Computed values

Formula, System, Theory, Remark, Zr 3d5/2 BE shift from the substrate signal [eV]
pristine (-111) facet of m-ZrO2, "surface Zr atom (bonded to 7 O, and to Cl of the adsorbate; 1.4 Å below the adsorbate-free surface's top heavy atom) beside the adsorbed product of the step HfCl3* → HfCl2* + Cl* (earlier: HfCl4 dissociates at its bond to Cl), θ = 0.75 nm⁻²", PBEsol ΔSCF on r2SCAN+rVV10 geometries, "its lab check passed, but had no case like this; the product may have lower forms; less sure for a transition metal in a compound", -0.02